DFT results

r²SCAN+rVV10, from the Fermi surface predicts that KAu11Ga20 (P4/mmm, No. 123) has a ⟨ωp⟩ of 5.33 eV.
r²SCAN predicts that the (11-23) Zr3ON surface (R-3, No. 148) has a surface energy of 1.76 J/m².
a learned potential, harmonic, on a structure that the potential relaxed and DFT didn't predicts that KMnVO4 (R-3) has a lowest Γ-point optical phonon frequency from a machine-learned potential (negative if imaginary) of 93 cm^-1, a ML-potential frequency of the top Gamma-point phonon excluding the LO shift of 935 cm^-1, a phonon ω_min over cell-doubling q (ML potential, < 0 if imaginary) of 28 cm^-1, a most negative phonon frequency (MLIP, 0 if no imaginary modes) of 0 cm^-1, a maximum phonon frequency (machine-learning potential) of 939 cm^-1 and an average phonon frequency from a machine-learning interatomic potential of 341 cm^-1.
r²SCAN gives Tl2La4Ag4Te9 (C2/m, No. 12) a density of 6.65 g/cm^3, a formation energy ΔEcp relative to the most competing phases of 0 meV per atom and an atomization energy per atom of 3.83 eV/atom.
derived from first-order quasi-harmonic phonons in HSE06 (with r²SCAN's k-mesh correction) gives Sc3HfSi4O13N (C2/m, No. 12) a relaxation strength for thermoelastic damping at 300 K from HSE06 of 1.47 parts per thousand.
r²SCAN, for the best-conducting or the mean polarisation predicts that Li2CdAl (F-43m, No. 216) has an energy of the lowest-lying plasmon mode for the most conducting or the mean polarization of 1.97 eV.
r²SCAN gives La5Ir2B6 (R-3m, No. 166) (remark: the magnetic order is undecided) a magnetic moment of 0.04 μB/atom.
AMSET without the carriers' screening of phonons (r²SCAN's bands fitted to HSE06's, with spin-orbit coupling) gives Au6Sn7Si3P12 (C2) a thermoelectric power from AMSET for 10¹⁹ holes/cm³ at 600 K of 433 μV K⁻¹ and a hole POP scattering rate at 600 K (undoped crystal) of 37.4 per ps.
r²SCAN predicts that the (105) surface of La2ZnO2 (I4/mmm) has a surface energy of 0.71 J/m².
MPB, on r²SCAN with the gap of G0W0@r²SCAN gives LiMg2Be8AlN8 (C2/m, No. 12) (gap: G0W0) a shortest wavelength with anomalous dispersion in a waveguide of 473 nm.
HSE06 gives ordered ZnSn0.5Si0.5Sb2 (I-4, No. 82) a heat of formation of -0.07 eV/atom.
HSE06 predicts that alpha-NiS (P63/mmc, No. 194) (temperature: 300) has a relative contribution of four-phonon processes to the scattering of heat-carrying modes at 300 K, from the Boltzmann transport equation with HSE06 of 5.9 % and a cutoff MFP giving half of the total lattice thermal conductivity at 300 K by the BTE with the HSE06 hybrid functional of 13.6 nm.
r²SCAN+U gives NiNb2O6 (P21/c, No. 14) a lowest zone-center optical phonon frequency of 77 cm^-1.
r²SCAN gives Li2InAl (R-3m) a heat of formation of -0.26 eV/atom.
r²SCAN+U predicts that NiSnO3 (R-3, No. 148) has a mean free path at which the normalized cumulative κph reaches 0.5 at 300 K in r²SCAN+U BTE calculations of 108.3 nm and a four-phonon scattering fraction for heat-carrying modes at 300 K from the Boltzmann transport equation with r2SCAN+U of 3.0 %.
r²SCAN+rVV10 gives wurtzite GeSi (P63mc) a theoretical direct gap Eg^dir of 0.79 eV.
Boltzmann equation in PET-MAD, on a structure that the potential relaxed and DFT didn't predicts that Rb4ZnGa12Sb4P6 (I-43m) (temperature: 300) has a mean LTC at 300 K (phonon Boltzmann equation, machine-learned force field) of 1.79 W/m·K, a highest principal lattice thermal conductivity at 300 K from the Peierls–Boltzmann equation with a machine-learned force field of 1.79 W/m·K, a lattice contribution to the thermal conductivity at 300 K, minimized over direction (Boltzmann equation, ML interatomic potential) of 1.79 W/m·K, an anisotropy factor κ_lat(max)/κ_lat(min) at T = 300 K from the BTE with MLIP force constants of 1.00, a Tr(κL)/3 of the isotope-pure crystal at 300 K from the phonon Boltzmann equation with an ML interatomic potential of 1.80 W/m·K and a mean relative phonon linewidth at 300 K (BTE, machine-learning potential) of 1.50 %.
r²SCAN gives Tl2LuSc5Te10 (Pm, No. 6) a LTC in the direction of easiest heat flow at 300 K from the phonon Boltzmann equation at the r2SCAN level of 0.69 W/m·K.
r²SCAN predicts that Ba3Al7Si16 (P-43n, No. 218) has a shear modulus G of 28 GPa and an E of 74 GPa.
r²SCAN gives LaThRu2As2O2 (P4mm, No. 99) a logarithmic average phonon frequency ω_log in r2SCAN of 17.1 meV and an electron–phonon coupling constant times mean square phonon energy in r2SCAN of 102 meV².
r²SCAN gives Y3CO (Fddd, No. 70) a volume of 18.8 Å3/atom.
Boltzmann equation in r²SCAN predicts that KBa2CaHf3TaO12 (P1, No. 1) (temperature: 300) has an avg. lattice thermal conductivity (LTC) at 300 K with the r2SCAN meta-GGA of 1.9 W/m·K, a smallest principal value of the lattice thermal conductivity tensor at 300 K from the Boltzmann transport equation with r²SCAN of 1.76 W/m·K, a max/min LTC anisotropy at 300 K (DFT-r2SCAN + BTE) of 1.15, a mean fractional phonon linewidth ⟨Γ/ω⟩ at T = 300 K from r²SCAN of 5.2 % and a Wigner coherence term as a fraction of the total lattice thermal conductivity at 300 K (r2SCAN, Boltzmann transport) of 38.97 %.
r²SCAN predicts that the (110) surface of Ag2ZnTiSe4 (I-42m) has a surface energy of 0.37 J/m².
r²SCAN+rVV10 predicts that PbBi2S4 (R-3m, No. 166) has a theoretical Eg of 1.06 eV.